Calculated properties

amorphous SiO2 with 4.1 OH per nm², surface O atom (bonded to Si, and to Zr of the adsorbate; accepting an H bond from O; 0.6 Å below the adsorbate-free surface's top heavy atom; one of 2 alike) beside the adsorbed product of the step O-H* + O-Zr(C5H5)(NMe2)2* → (O)2Zr(C5H5)(NMe2)* + HNMe2 (earlier: ZrCp(NMe2)3 binds at O-H and loses NMe2 as HNMe2), coverage 0.69 per nm² by PBEsol ΔSCF on r2SCAN+rVV10 geometries (remark: its lab check passed, but had no case like this; one small patch, and a learned potential made the glass; the surface is metastable, as it has a lower form; the product may have lower forms) → core-level O 1s binding energy (from the vacuum level of the adsorbate-free surface, calibrated to one measured line) 537.06 eV, core-level O 1s binding-energy shift (relative to the substrate's own line) -1.10 eV